Computed values

A sheet of Sn₂PtS₆ (tin platinum sulfide) in C2/m (number of layers: 1) was studied in r²SCAN+D3(BJ), where its hole mass (harmonic mean over directions) equals 0.507 m_e.
Within DFT-PBEsol, Cs₃GaAs₂ (cesium gallium arsenide) in C2/c is found to have a hole mass (harmonic mean over directions) of 1.520 m_e and a highest zone-centre vibration of the computed cell of 374.0 cm⁻¹.